Calculated properties

TiTaSi4 in Amm2, (010) surface, 7.1 Å film by LDA (remark: doubtful: it includes the strain energy of another functional's geometry) -> surface formation energy 2.22 J/m2
In2GaAlP4 in P3m1, (11-20) surface, 8.1 Å film by r²SCAN+SOC (remark: doubtful: it includes the strain energy of another functional's geometry) -> surface formation energy 0.67 J/m2
Cd3ZnSe4 in P3m1, trigonal, (11-20)-oriented surface, 6.3 Å film by PET-MAD-S 1.6 (machine-learned potential) -> surface formation energy 0.34 J/m2
β-dimagnesium silicide, (1 1 0)-oriented surface, 8.9 Å film by PET-OMat-S (machine-learned potential) -> surface formation energy 0.76 J/m2
GaBSb2 in R3m, rhombohedral, (11-20)-oriented surface, 6.0 Å film by PBEsol -> surface formation energy 0.47 J/m2
rutile titanium(IV) oxide in P4_2/mnm, tetragonal, (0 0 1)-oriented surface, 4.5 Å film by PBE -> surface formation energy 1.90 J/m2 [expt.: TiO2 (rutile, P42/mnm): mean surface energy 2.2 J/m² (surface enthalpy)]
PbF2 in Fm-3m, (111) surface, 6.9 Å film by SevenNet-0 (machine-learned potential) -> surface formation energy 0.19 J/m2
MoOS in Cmmm, orthorhombic, (1 0 0)-oriented surface, 6.9 Å film by PBE -> surface formation energy 0.32 J/m2